Simulation summary

| Crystal | Space group | System | Method | Remark | Result |
|---|---|---|---|---|---|
| cubic O<sub>3</sub>PaTl(210) surface | Pm-3m | - | r2SCAN meta-GGA | - | surface energy per unit area 0.94 J/m² |
| monoclinic AsPSnZn | Cc | - | r2SCAN+rVV10 | - | net spin moment 0.00 Bohr magnetons per atom |
| monoclinic Mo<sub>2</sub>O<sub>16</sub>P<sub>4</sub>Sr | P2<sub>1</sub>/c | - | Boltzmann equation in the hybrid HSE06 | without scattering by spins | HSE06 Boltzmann-transport lattice thermal conductivity anisotropy (highest/lowest direction) at room temperature 1.09; lowest directional lattice thermal conductivity at room temperature from the Boltzmann transport equation with HSE06 1.78 W m-1 K-1; average lattice thermal conductivity at room temperature (HSE06) 1.87 W m-1 K-1 |
| BaSiO3 | R-3m | - | HSE06 hybrid DFT | - | calculated E<sub>g</sub> 5.32 eV |
| Bi3InTa4O16 | P2 | - | HSE06 hybrid DFT | - | net spin moment 0.00 Bohr magnetons per atom |
| cubic zinc telluride (ZnTe) | F-43m | - | HSE06 hybrid DFT | - | net spin moment 0.00 Bohr magnetons per atom |
| orthorhombic Ag<sub>3</sub>Au<sub>2</sub>Ba<sub>3</sub>(021) surface | Cmcm | - | r2SCAN meta-GGA | - | work function φ 2.58 eV |
| orthorhombic O<sub>6</sub>Pb<sub>2</sub>Pt | Pnnm | temperature: 300 | Boltzmann equation in r2SCAN | - | mode-averaged phonon linewidth normalized by frequency at room temperature with the r2SCAN meta-GGA 1.6 %; coherence fraction κ<sub>C</sub>/(κ<sub>P</sub> + κ<sub>C</sub>) at room temperature from r2SCAN BTE calculations 4.28 % |
| normal spinel cobalt gallate | - | temperature: 300, mass of: Ga, mass: 52.0 | Boltzmann equation in the hybrid HSE06, with Ga's mass set to 52 | - | mean relative phonon linewidth at room temperature (BTE, HSE06, one element's mass changed) 1.51 %; off-diagonal share of the phonon thermal conductivity at room temperature in an HSE06 BTE calculation with the mass of one atomic species changed 3.75 %; relative contribution of four-phonon processes to the scattering of heat-carrying modes at room temperature, from the HSE06 Boltzmann transport equation with the atomic mass of one element modified 2.9 %; κ<sub>L</sub>-weighted median phonon MFP at room temperature (HSE06 BTE, one element's atomic mass modified) 141.7 nm |
| cubic yttrium trifluoride (YF<sub>3</sub>) | Pm-3m | - | r2SCAN meta-GGA | - | net spin moment 0.00 Bohr magnetons per atom |
| tetragonal CdGeTe<sub>4</sub>Tl<sub>2</sub> | I-42m | - | HSE06 hybrid DFT | - | calculated lowest direct bandgap 1.01 eV; calculated band gap including spin-orbit coupling 0.82 eV; density 6.96 g/cm³; decomposition energy ΔE<sub>d</sub> (compound minus competing phases) 0 meV atom⁻¹ |
| CaOsSi2 | P21/m | - | Eliashberg theory (on r2SCAN's linear response, with PBEsol's spin-orbit correction) | - | Sommerfeld constant from r2SCAN with any spin-orbit coupling correction included 5.48 mJ/(mol K²); anisotropic Eliashberg T<sub>c</sub> (r2SCAN, with any spin-orbit correction) 0.7 K; λ 0.44; isotropic Eliashberg T<sub>c</sub> 0.6 K; defect-free London length λ<sub>L</sub> calculated with r2SCAN, including the spin-orbit correction if any 63 nm; ξ<sub>0</sub> (clean limit, r2SCAN + any SOC correction) 792 nm |
| monoclinic Ga<sub>2</sub>La<sub>4</sub>Sn<sub>5</sub> | P2/m | - | Eliashberg theory (on r2SCAN's linear response, with PBEsol's spin-orbit correction) | - | Sommerfeld constant from r2SCAN with any spin-orbit coupling correction included 10.71 mJ/(mol K²); anisotropic Eliashberg T<sub>c</sub> (r2SCAN, with any spin-orbit correction) 0.1 K; λ 0.38; isotropic Eliashberg T<sub>c</sub> 0.0 K; λ⟨ω²⟩ (r2SCAN, with any SOC correction) 42 meV²; ω<sub>log</sub> (r2SCAN, with any SOC correction) 7.8 meV |
| trigonal InO<sub>3</sub>Si | P-31m | - | evGW0 | - | calculated E<sub>g</sub> 4.46 eV |
| chalcopyrite lithium gallium telluride | I-42d | - | HSE06 hybrid DFT | - | HSE06 BTE lattice thermal conductivity κ<sub>L</sub> in the best-conducting direction at room temperature 8.44 W m-1 K-1; relative increase in HSE06 κ<sub>ph</sub> at room temperature with all elements monoisotopic 3.3 % |
| monoclinic Fe<sub>13</sub>Ge<sub>2</sub>(001) surface | C2/m | - | r2SCAN meta-GGA | - | surface energy per unit area 2.12 J/m² |
| Cu2ScTe3 | C2/m | - | r2SCAN, harmonic | - | highest frequency in the r²SCAN phonon dispersion 245 cm⁻¹; lowest r2SCAN phonon frequency at zone-boundary points q = G/2 (negative if imaginary) 21 cm⁻¹; r2SCAN ratio of the top to the bottom of the first phonon gap (1 if gapless) 1; r2SCAN rms vibrational amplitude of Cu per Cartesian direction at 0 K 0.0501 Å; average vibrational frequency of Cu (r2SCAN) 130 cm⁻¹; mean force constant of Cu (r2SCAN) 72 N/m |
| In3GaN4 | Cm | - | r2SCAN, harmonic | - | r2SCAN rms vibrational amplitude of In per Cartesian direction at 298 K 0.0704 Å |
| orthorhombic Cr<sub>4</sub>Cu<sub>3</sub>Te<sub>8</sub> | Imm2 | - | r2SCAN meta-GGA | - | V/N 24.3 Å^3/atom |
| rhombohedral BiLa<sub>3</sub>O<sub>6</sub> | R-3 | - | HSE06 hybrid DFT | - | calculated E<sub>g</sub> 3.87 eV |
| cubic ordered In<sub>0.75</sub>Ga<sub>1.25</sub>O<sub>3</sub> | Ia-3d | - | r2SCAN meta-GGA | - | bulk modulus 169 GPa |
| orthorhombic Gd<sub>4</sub>Mo<sub>4</sub>O<sub>11</sub> | Pbam | - | r2SCAN+U with independent particles and r2SCAN+U's gap, at long wavelengths | - | long-wavelength birefringence in the independent-particle approximation 0.057; zero-frequency IPA refractive index n(0) 2.55 |
| orthorhombic RuTa<sub>6</sub>W<sub>5</sub> | Immm | - | r2SCAN meta-GGA | - | shear elastic modulus 102 GPa; elastic modulus (E) 271 GPa |
| rhombohedral Ge<sub>2</sub>NiO<sub>6</sub>Zn | R3 | - | r2SCAN+U | - | density 6.23 g/cm³; decomposition energy ΔE<sub>d</sub> (compound minus competing phases) 40 meV atom⁻¹ |